According to PBEsol+U, MnGeF₆ (space group P1̄) (remark: doubtful) has an orientationally averaged effective hole mass (harmonic average) of 3.123 m0.
At the r²SCAN+D3(BJ) level, CO₂-III (at 0.5 GPa) shows an orientationally averaged effective hole mass (harmonic average) of 2.657 m0.